First-principles data

Compound; Space group; Case; Functional; Remark; Result; experimental value
rhombohedral Mg2InSbO6; R3, No. 146; -; MACE-MPA-0 (machine-learned potential); -; "elastic constant C44 77.55 GPa; Poisson's ratio (Hill average) 0.282"; -
orthorhombic Zr4Cr2Ti5Mn; Amm2, No. 38; -; HISS; -; volume 17.4 Å³ per atom; -
MgCdZn4O6; Pm; Li substituting for Mg, 1 in 4; WC; -; "computed widest gap near the Fermi level 0.874 eV; computed gap between filled and empty levels 0.000 eV"; -
monoclinic MnSn4Te2Se3; Cm, No. 8; -; PBEsol; -; energy of formation -0.30 eV per atom; -
Ba2IrO6; Fm-3m; (110) surface, 8.6 Å film; r2SCAN; -; density of states within about 0.2 eV of the Fermi level 0.788 states/eV per atom; -
trigonal CaZn7O8; P3m1, No. 156; mercury incorporated on the zinc sublattice (site 3 of 3), x_Hg = 7.14%; r2SCAN; -; "lattice constant a 6.674 Å; lattice constant c 5.285 Å; mean distance from the doped site to its 4 nearest neighbours 2.239 Å; change in volume per atom 2.482 %"; -
monoclinic InAl2Ga3Se5S; Cm, No. 8; -; r2SCAN-L; -; hole mass (harmonic mean over directions) 0.404 m_e; -
rhombohedral RhTeS2; R-3m, No. 166; (11-20) slab, 10.6 Å slab; PBEsol; -; surface energy 0.78 J/m²; -
FeTa2O6; C2/m; -; MACE-MPA-0 (machine-learned potential); -; bulk modulus 104 GPa; -
six-layer hexagonal BaRuO3; -; copper incorporated on the ruthenium sublattice (site 2 of 2), 1-in-6 replacement; PBEsol; -; substitution energy 0.94 eV; -
rhombohedral CaTi4O8; R-3m, No. 166; -; LDA; -; density of states within about 0.4 eV of the Fermi level 0.520 states/eV per atom; -
SrYAgSe3; P21/m; -; PBEsol; -; energy of formation -1.54 eV per atom; -
monoclinic FeNb2O6; C2/m, No. 12; -; r2SCAN+rVV10; -; energy of formation -2.57 eV per atom; -
monoclinic In5Se6; C2/m, No. 12; chlorine incorporated on the selenium sublattice (site 2 of 2), x_Cl = 5.56%; r2SCAN; -; "lattice constant a 6.987 Å; lattice constant b 12.09 Å; lattice constant c 7.265 Å; mean distance from the doped site to its 5 nearest neighbours 2.976 Å; change in volume per atom 2.311 %"; -
tetragonal AcZnAsO; P4/nmm, No. 129; (100) slab, 6.2 Å slab; HSE06; -; computed band gap 1.21 eV; -
tetragonal Pb2Sn2S3Se; P4mm, No. 99; neutral selenium-on-sulfur antisite (site 1 of 3), 32-atom host supercell, chemical potentials taken from the elemental phases; PBEsol; -; defect formation energy 0.00 eV; -
orthorhombic Hf3Ti2C2N3; Imm2, No. 44; (010) slab, 8.9 Å slab; HSE12; doubtful: it includes the strain energy of another functional's geometry; surface energy 1.58 J/m²; -
FeCuO3; R-3; (0001) surface, 4.5 Å film; r2SCAN; not the ground state; net moment 0.60 μB per atom; -
orthorhombic ordered In0.6Ga0.4N; Imm2, No. 44; neutral indium-on-gallium antisite, 30-atom host supercell, chemical potentials taken from the elemental phases; PET-OMAD-S+D3(BJ) (machine-learned potential); -; defect formation energy 1.25 eV; -
monoclinic Ti4NbAl5; Cm, No. 8; neutral aluminum vacancy (next to 5 Al and 7 Ti), 30-atom supercell; r2SCAN+D3(BJ)-ATM; -; density of states within about 0.4 eV of the Fermi level 0.782 states/eV per atom; -
tetragonal Ba2CuO4; I4/mmm, No. 139; neutral hydrogen interstitial defect, 35-atom supercell; r2SCAN; -; largest shift of a host atom 0.193 Å; -
Zr2TiIn; P4/mmm; neutral Ti vacancy, 32-atom cell; HSE06; -; density of states within about 0.4 eV of the Fermi level 0.825 states/eV per atom; -
orthorhombic TiVO4; Pmma, No. 51; (100) slab, 5.7 Å slab; PBEsol; -; net moment 0.13 μB per atom; -
ilmenite MgTiO3; -; silicon incorporated on the magnesium sublattice, 1-in-8 replacement; r2SCAN; -; "computed widest gap near the Fermi level 3.452 eV; computed gap between filled and empty levels 0.000 eV"; undoped MgTiO3 (geikielite, R-3): band gap = 3.7 eV
orthorhombic In5Bi2Te; Fmm2, No. 42; neutral tellurium vacancy, 32-atom supercell; HSE06; -; density of states within about 0.4 eV of the Fermi level 0.419 states/eV per atom; -
hexagonal Zr3PtNi2Zn3; P-62m, No. 189; (10-10) slab, 6.0 Å slab; PBEsol; -; density of states within about 0.2 eV of the Fermi level 1.087 states/eV per atom; -
NaFeF3; Pnma; (100) surface, 5.7 Å film; HSE06; -; electron affinity 2.04 eV; -
trigonal Au3Ag7Zn; P3, No. 143; -; BEEF-vdW; doubtful; density of states within about 0.4 eV of the Fermi level 0.251 states/eV per atom; -
tetragonal Pd8Ge; I4/mmm, No. 139; neutral palladium vacancy (next to 1 Ge and 11 Pd), 27-atom supercell, Pd-rich conditions; vdW-DF2; doubtful: it includes the strain energy of another functional's geometry; defect formation energy -0.08 eV; -
RbFe2Te3; C2221; Co substituting for Fe, 1 in 8; PBEsol; doubtful: it relaxed to a cell whose proportions differ from the given one's by over 8%; "density of states within about 0.4 eV of the Fermi level 0.757 states/eV per atom; spin polarisation near the Fermi level 5.89 %; net spin moment of the cell 1.791 μB; largest spin moment on one atom 2.299 μB"; -
Pd4Te; P-421c; (001) surface, 14.4 Å film; r2SCAN; -; work function 4.74 eV; -
monoclinic AgCrTiS4; P2/m, No. 10; neutral chromium self-interstitial, 28-atom supercell; N12-SX; doubtful; computed widest gap near the Fermi level 0.358 eV; -